DFT results

r2SCAN-D4/SMD//B3LYP-D4 with no outer waters predicts that the aqueous conversion of [Ce(C6H8N3O2)(H2O)7]²⁺ (tricapped trigonal prismatic, doublet, ligand bound by 1 amine N and 1 carboxyl O, protonated at ring N) to [Ce(C6H8N3O2)(H2O)5]²⁺ (square antiprismatic, doublet, ligand bound by 1 amine N, 1 carboxyl O and 1 ring N, protonated at ring N) (balanced by liquid water; ligand, in any protonation state: L-histidinate) (remark: not checked against measurements; Ce's f orbital was held fixed, which can move it by several kJ/mol) has a standard Gibbs energy difference (products − reactants) at 25 °C of 0.1 kJ/mol.
PBE0-D3(BJ)/SMD//B3LYP-D4 with no outer waters predicts that the aqueous conversion of [Ce(H2PO4)3(H2O)6] (tricapped trigonal prismatic, doublet, ligand bound by 3 phosphoryl O, protonated at phosphoryl O ×6) to [Ce(H2PO4)3(H2O)5] (square antiprismatic, doublet, ligand bound by 3 phosphoryl O, protonated at phosphoryl O ×6) (balanced by liquid water; ligand, in any protonation state: phosphate) (remark: not checked against measurements) has a standard Gibbs energy difference (products − reactants) at 25 °C of 7.3 kJ/mol.
PBE0-D3(BJ)/SMD//B3LYP-D4 with no outer waters predicts that the aqueous conversion of [Ti(H2PO4)2(OH)3(H2O)]⁻ (octahedral, singlet, ligand bound by 2 phosphoryl O, protonated at phosphoryl O ×4) to [Ti(HPO4)2(OH)(H2O)2]⁻ (octahedral, singlet, ligand bound by 3 phosphoryl O, protonated at phosphoryl O ×2) (balanced by liquid water; ligand, in any protonation state: phosphate) (remark: not checked against measurements) has a standard Gibbs energy difference (products − reactants) at 25 °C of 3.6 kJ/mol.
r2SCAN-D4/SMD//B3LYP-D4 with no outer waters gives the aqueous conversion of [Ce(C4H4O5)(H2O)6]⁺ (tricapped trigonal prismatic, doublet, ligand bound by 1 alcohol OH and 2 carboxyl O, protonated at coordinated alcohol O) to [Ce(C4H4O5)(H2O)7]⁺ (dodecahedral, doublet, ligand bound by 1 carboxyl O, protonated at alcohol O) (balanced by liquid water; ligand, in any protonation state: L-malate) (remark: not checked against measurements; Ce's f orbital was held fixed, which can move it by several kJ/mol) a standard Gibbs energy difference (products − reactants) at 25 °C of 1.9 kJ/mol.